Simulation summary

When TaRu3C (211) (Pm-3m) is calculated with r²SCAN+rVV10, the γ_surf is 2.52 J m-2. We ran r²SCAN+rVV10 on MgAlNOF6 (110) (Ima2) (remark: may be polar) and found that its γ_surf is 1.16 J m-2. When Ag3CuSi2Te6 (-111) (P1) is calculated with r²SCAN+rVV10 (remark: may be polar), the γ_surf is 0.41 J m-2. We ran DFT-r2SCAN on La2RuIrO7 (010) (Imma) and found that its γ_surf is 1.14 J m-2. When BaAg7Al (013) (Imm2) is calculated with DFT-r2SCAN, the γ_surf is 0.74 J m-2. When TlNbSe3 (101) (P2_12_12_1) is calculated with r²SCAN+rVV10, the γ_surf is 0.34 J m-2. When the (111) surface of ScMnCo4Al2 (P4/mmm) is calculated with DFT-PBEsol, the γ_surf is 2.53 J m-2. When the (100) surface of Mg2SnGeP4 (I-4) is calculated with DFT-r2SCAN, the γ_surf is 0.95 J m-2. When the (20-21) surface of Ti2VC3 (P63/mmc) is calculated with DFT-PBEsol (remark: perhaps lowered by a distortion), the γ_surf is 2.60 J m-2. When Sc3TaO7 (001) (C2/m) is calculated with DFT-r2SCAN, the γ_surf is 0.98 J m-2. We ran DFT-r2SCAN on CaGa4O7 (111) (C2/c) and found that its γ_surf is 1.09 J m-2. When the (010) facet of WO3 (tungsten trioxide) (Cc) is calculated with DFT-r2SCAN, the γ_surf is 0.88 J m-2. We ran DFT-r2SCAN on TiPdPb (131) (Fmm2) (remark: may be polar) and found that its γ_surf is 1.32 J m-2. When NdCrB4 (010) (Pbam) is calculated with DFT-r2SCAN, the γ_surf is 2.53 J m-2. When SrInSn4 (110) (Immm) is calculated with DFT-r2SCAN (remark: perhaps lowered by a distortion), the γ_surf is 0.50 J m-2. We ran r²SCAN+rVV10 on Ge3SiS8 (101) (I-4) (remark: may be polar) and found that its γ_surf is 0.58 J m-2.